According to DFT (r2SCAN), triclinic SrZn(OH)4·H2O [P-1] has an elastic modulus c45 of -0.6 GPa, an elastic modulus c46 of 0.0 GPa and an elastic modulus c56 of -0.1 GPa.
At the DFT (r2SCAN) level, NaHSO4 [P21/c] shows an energy separation between the two highest valence bands of 0.00 eV.
According to DFT (r2SCAN), orthorhombic Pd8In2As [Immm] has a N_4d(E_F) of Pd in states/(eV·Pd atom) of 0.30, a N_5s(E_F) of In in states/(eV·In atom) of 0.076, a N_5p(E_F) of In in states/(eV·In atom) of 0.40, a N_4s(E_F) of As in states/(eV·As atom) of 0.051 and a N_4p(E_F) of As in states/(eV·As atom) of 0.54.
According to DFT (r2SCAN), V5Ga2C3 [R-3m] has an ε_2^inter(0.5 eV) of 53, an ε_2^inter(0.75 eV) of 29, an ε_2^inter(1 eV) of 26, an ε_2^inter(1.25 eV) of 25, an ε_2^inter(1.5 eV) of 25 and an ε_2^inter(2 eV) of 18.
According to hybrid DFT (HSE06), triclinic Co(N2H5)2(SO4)2 [P-1] has a calculated energy band gap of 5.02 eV.
According to r2SCAN+rVV10 shifted to the HSE06 gap, Na4CP2O7·2H2O [P-4] has a direct absorption edge (α = 1 μm⁻¹) of 3.85 eV, a calculated optical absorption onset relative to E_g of 0.07 eV, a direct absorption edge (α = 10 μm⁻¹) of 5.80 eV, a coefficient of direct absorption for 589 nm light of 0.00 per μm and an ideal solar cell efficiency for a 0.5 μm thick absorber with direct absorption only of 0.1 %.
According to DFT (r2SCAN), tetragonal HfCo2Al5 [I4/mmm] has a saturation magnetisation μ_0M_s of 0.043 T and a spin polarization ratio at the Fermi level of 21 %.
According to DFT (r2SCAN), tetragonal Ru4InSn6 [I-42m] has an ε_2^inter(3 eV) of 19 and an ε_2^inter(5 eV) of 13.